First-principles data

Crystal	System	Functional	Remark	Ea (forward) [eV]	Backward barrier [eV]	ΔE_rxn [eV]
an O vacancy near the interface of Si4O5N2 on Si(001)	1.9 Å into the amorphous Si4O5N2 from interface 1, total charge 0, reaction: Si-Si + HF → Si-F + H-Si	HSE06	one path at one site in one model; not checked against measurements	0.76	2.28	-1.52
oxygen vacancy close to the interface between SiO2 and the polar faces of 4H-SiC (model 4)	5.1 Å into the amorphous SiO2 from interface 1, the Si face, (0001), of 4H-SiC against SiO2, total charge 0, reaction: Si-Si + a free H atom → Si• + H-Si, or a bridge of H	LC-ωPBE	one path at one site in one model; not checked against measurements	0.07	2.48	-2.41
O vacancy in the near-interface region of La-doped HfO2/SiO2 on Si(001)	0.3 Å into the amorphous SiO2 from interface 3, the second interface of SiO2 with HfO2, total charge 0, reaction: the O vacancy + H2 → 2 H on its cations	r2SCAN	one path at one site in one model; not checked against measurements	0.12	1.26	-1.14
a Si dangling bond (backed by three N) near the interface of Si3N4 on the polar faces of Al0.25Ga0.75N	5.1 Å into the amorphous Si3N4 from interface 2, the N face, (000-1), of Al0.25Ga0.75N against Si3N4, total charge 0, reaction: Si-H → bare Si + H on a nearby anion	HISS	one path at one site in one model; not checked against measurements	2.36	0.76	1.59